Compound; Space group; Case; Functional; Remark; Result; measured
lanthanum; -; slab model of the (10-10) surface, thickness ≈ 10 Å, Sc substituted for the outermost La; PBEsol; -; mean density of states in a window of roughly ±0.2 eV centred on EF 2.183 states/eV per atom; -
rhombohedral germanium selenide; R3m, rhombohedral; (11-20) face, 21.5 Å slab; SevenNet-0 (machine-learned potential); -; surface energy 0.22 J/m²; -
Ga₂PSb; R3m, rhombohedral; (11-20) face, 4.1 Å slab; PBE; -; ionization potential (IP) 5.19 eV; -
Hf₂ZrTiO₈; I-4, tetragonal; -; HSE06; -; calculated band gap 5.06 eV; -
TlGaSeTe; R3m, rhombohedral; 2D sheet, 1 monolayer; PBE+D3(BJ); -; mean density of states in a window of roughly ±0.2 eV centred on EF 0.102 states/eV per atom; -
MoB4; Immm; C substituting for B, 1 in 20; PBEsol; -; "cell length a 2.945 Å; b 4.927 Å; unit-cell parameter c 5.733 Å; average distance from the dopant site to its 4 nearest neighbors 1.819 Å; relative change in volume per atom -0.732 %"; -
TaNbO₅; P2₁/m, monoclinic; (010) face, 7.7 Å slab; HSE06@PBE; -; electron affinity χ 3.35 eV; -
Ga₃AlN₂P₂; P3m1, trigonal; -; MACE-MPA-0 (machine-learned potential); -; "stiffness matrix element C44 46.48 GPa; ν (Hill average) 0.287; estimated Vickers hardness (empirical correlation) 7.176 GPa"; -
Zn₂SnSiN₄; Pc, monoclinic; -; PBE+D3(BJ); -; cell volume per atom 12.0 Å³/atom; -
monoclinic InSe; C2/m; -; rev-vdW-DF2; doubtful: it includes the strain energy of another functional's geometry; formation energy per atom -0.48 eV/atom; InSe (phase not stated): formation enthalpy -118 kJ/mol (298.15 K)
GeSnO₄; C2, monoclinic; -; SevenNet-l3i5 (machine-learned potential); -; formation energy per atom -1.44 eV/atom; -
AlInGa₂P₄; I-42m, tetragonal; neutral antisite aluminum on the gallium sublattice (Al_{Ga}), 32-atom cell, chemical potentials of the pure elements; PET-MAD-S 1.6 (machine-learned potential); -; formation enthalpy -0.45 eV; -
Mo3B2; P4/mbm; (100) surface, 6.0 Å film; MACE-MPA-0 (machine-learned potential); -; surface energy 3.01 J/m²; -
Hf₃ZrO₈; Amm2, orthorhombic; neutral native hafnium interstitial (Hfᵢ), 24-atom cell, chemical potentials of the pure elements; SevenNet-l3i5 (machine-learned potential); -; formation enthalpy 4.90 eV; -
FeCoB; Fmmm, orthorhombic; substitutional manganese on the iron site (Mn_{Fe}), 1/12 substitution; PET-OMat-S (machine-learned potential); -; energy of substitution -0.01 eV; -
Ga₂NAs; P3m1, trigonal; -; r²SCAN; -; mean density of states in a window of roughly ±0.2 eV centred on EF 0.129 states/eV per atom; -